* amorphous indium-zinc oxide (5:1 In:Zn), O atom (bonded to 2 In and 2 Zn; 3.79 Å from the defect) at an O vacancy holding one H (charge +1; as H on metal; the missing O was bonded to 3 In; nearest metals In at 2.0 Å, In at 2.0 Å, In at 2.2 Å, Zn at 3.3 Å and In at 3.6 Å): HSE06 on r2SCAN geometries (remark: such values missed their lab check; a learned potential made the glass) quadrupole coupling C_Q of ¹⁷O 3.74 MHz
* amorphous In-Ga oxide (In:Ga = 1:5), O atom (bonded to 3 Ga; 3.06 Å from the defect) at an O vacancy (charge +2; the missing O was bonded to 4 Ga; nearest metals Ga at 2.2 Å, Ga at 2.3 Å, Ga at 3.1 Å, Ga at 3.1 Å and Ga at 3.1 Å): r²SCAN (remark: such values missed their lab check; a learned potential made the glass; includes a lasting rearrangement of the glass) quadrupole coupling C_Q of ¹⁷O 4.26 MHz, field-gradient asymmetry η 0.77
* amorphous phase of In-Ga-Zn-O with 1:2:1 cation stoichiometry, O atom (bonded to 2 Ga and 1 Zn; to 1 In, 2 Ga and 1 Zn without the defect; 2.36 Å from the defect) at an O vacancy (charge +2; the missing O was bonded to 2 Ga and 1 Zn; nearest metals Ga at 1.9 Å, Zn at 2.3 Å, Ga at 2.6 Å, Zn at 3.2 Å and Zn at 3.2 Å): HSE06 on r2SCAN geometries (remark: such values missed their lab check; a learned potential made the glass) quadrupole coupling C_Q of ¹⁷O 5.31 MHz
* amorphous phase of In-Ga-Zn-O with 4:1:1 cation stoichiometry, O atom (bonded to 2 In and 1 Ga; 2.38 Å from the defect) at interstitial H (charge -1; as a hydroxyl; nearest metals In at 2.6 Å, In at 2.7 Å, In at 2.7 Å, In at 2.7 Å and In at 2.7 Å): r²SCAN (remark: such values missed their lab check; a learned potential made the glass; the structure isn't a minimum in HSE06; it may ionize in a larger cell; metals trap two of the electrons, and in HSE06 such forms are almost never as stable as charge +1) quadrupole coupling C_Q of ¹⁷O 4.77 MHz, field-gradient asymmetry η 0.29
* amorphous In-Ga oxide (In:Ga = 1:2), O atom (bonded to 3 In at 2.10 to 2.16 Å), defect-free, quenched sample 5: r2SCAN with semicore states (remark: such values missed their lab check; a learned potential made the glass) quadrupole coupling C_Q of ¹⁷O 5.24 MHz
* amorphous gallium-zinc oxide (1:1 Ga:Zn), O atom (bonded to 1 Ga and 2 Zn; 2.89 Å from the defect) at interstitial H (charge +1; as a hydroxyl; nearest metals Zn at 2.4 Å, Zn at 2.4 Å, Zn at 2.6 Å, Ga at 2.7 Å and Zn at 2.7 Å): HSE06 on r2SCAN geometries (remark: such values missed their lab check; a learned potential made the glass; includes a lasting rearrangement of the glass) quadrupole coupling C_Q of ¹⁷O 5.35 MHz
* amorphous indium-zinc oxide (1:3 In:Zn), O atom (bonded to 2 In and 1 Zn; 3.08 Å from the defect) at an O vacancy with one H 3.9 Å away (charge -1; as H on metal; the missing O was bonded to 1 In and 3 Zn; the metals nearest to the vacant site are Zn at 1.5 Å, Zn at 1.7 Å, Zn at 1.8 Å, Zn at 2.6 Å and Zn at 2.9 Å): r²SCAN (remark: such values missed their lab check; a learned potential made the glass; metals trap two of the electrons, and in HSE06 such forms are almost never as stable as charge +1) quadrupole coupling C_Q of ¹⁷O 4.89 MHz, field-gradient asymmetry η 0.29
* amorphous Ga2O3 (a-Ga2O3), O atom (bonded to 3 Ga; 3.19 Å from the defect) at an O vacancy (charge +2; the missing O was bonded to 3 Ga; nearest metals Ga at 1.7 Å, Ga at 2.1 Å, Ga at 2.8 Å, Ga at 3.1 Å and Ga at 3.6 Å): LAK on r2SCAN geometries (remark: such values missed their lab check; a learned potential made the glass; includes a lasting rearrangement of the glass) quadrupole coupling C_Q of ¹⁷O 2.61 MHz